Calculated properties

Task: estimate the AM05 result for La2PdPtGa4Al8 in I4/mmm, tetragonal.
Answer: density of states within about 0.4 eV of the Fermi level 0.225 states/eV per atom

Q: What does HISS give for WFeIr6 in P4/mmm, tetragonal?
A: The density of states within about 0.4 eV of the Fermi level is 0.353 states/eV per atom and the largest spin moment on one atom is 3.854 μB.

Task: estimate the DFT-PBEsol result for CrRhNi2 in F222 (remark: doubtful: it relaxed to a cell whose proportions differ from the given one's by over 8%).
Answer: density of states within about 0.4 eV of the Fermi level 1.233 states/eV per atom and largest spin moment on one atom 1.385 μB

Q: What does DFT-HSE06 give for Ti5Co6Cu in Immm, orthorhombic (uniaxial strain ∥ [001]: -3%)?
A: The density of states within about 0.4 eV of the Fermi level is 0.383 states/eV per atom, the energy relative to the unstrained cell is 8.262 meV/atom and the uniaxial stress, positive in tension is -6.834 GPa.